Computed values

Calculations on intermetallic AuSn in Cmcm with r²SCAN yield a Bader partial charge averaged over Au sites of -0.71 e and a Bader partial charge averaged over Sn sites of 0.71 e.
Calculations on the titanium vanadium carbide TiVC in Pnma with r²SCAN yield a Bader partial charge averaged over Ti sites of 1.30 e, a Bader partial charge averaged over V sites of 0.65 e and a Bader partial charge averaged over C sites of -1.95 e.
Calculations on the strontium platinum aluminum germanide Sr<sub>2</sub>Pt<sub>3</sub>Al<sub>4</sub>Ge in P-4m2 with r²SCAN yield a Bader partial charge averaged over Sr sites of 1.40 e, a Bader partial charge averaged over Pt sites of -2.79 e, a Bader partial charge averaged over Al sites of 1.72 e and a Bader partial charge averaged over Ge sites of -1.29 e.
With r²SCAN, we obtain for the yttrium palladium telluride Y<sub>7</sub>Pd<sub>2</sub>Te<sub>2</sub> in Imm2 a Bader partial charge averaged over Y sites of 1.30 e, a Bader partial charge averaged over Pd sites of -2.83 e and a Bader partial charge averaged over Te sites of -1.70 e.